Q: What does HSE06 give for Tl$_{Si}$ in diamond cubic silicon (charge 0, spin 1/2, about C3v symmetry, nucleus: Si with 3 Si at 2.32 to 2.35 Å and 1 Tl at 2.53 Å, 4.14 Å from the atom with the most spin, mean of 3 alike) (remark: probably depends on the cell's size)?
A: The integrated spin magnetization in the atom's Voronoi volume is 0.025 electrons, the p-orbital spin population in the atom's PAW sphere is 0.010 electrons and the d contribution to the site's PAW-sphere spin magnetisation is 0.002 electrons.